Computed values

With r²SCAN, we obtain for a (11-3) slab of monoclinic double perovskite strontium gadolinium tantalate a surface energy γ of 1.19 J/m².
With DFT-LDA, we obtain for a (112) slab of Hf2Si (dihafnium silicide) (I4/mcm, no. 140) a work function of 3.82 eV.
Calculations on ZrPd2P2 (P-3m1) with r²SCAN yield an atomic volume of 16.6 Å^3/atom.
With HSE, we obtain for Ag1 N1 Sc3 (I4/mcm, no. 140) a computed band gap of 0.00 eV.
Calculations on ilmenite lithium niobate with derived from HSE06, and from the study of doping limits (r2SCAN, against HSE06's band edges) yield a width of the Fermi-level window between the doping limits of 2.25 eV.
Calculations on Rh5InAl4 (P4/mmm) with r²SCAN yield a square root of the Fermi-surface average of v_F² of 6.66 10⁵ m/s, an intraband plasma frequency for a-axis polarisation of 4.66 eV, a ħω_p,b of 4.66 eV and a c-axis plasma frequency of 4.51 eV.
Experimentally, InP (F-43m) has a density of 4810 kg/m³ (zincblende, 298 K) and a cohesive energy of 157.4 kcal/mol (sphalerite, heat of atomization from formation and evaporation heats). Calculations on zinc-blende InP (F-43m) with r2SCAN+rVV10 yield a volumetric mass density of 4.75 g/cm³ and an energy of cohesion of 3.45 eV/atom.
Calculations on Ca2GdRuO6 (C2/m) with r2SCAN+rVV10 yield an electron band mass of 0.86 m₀.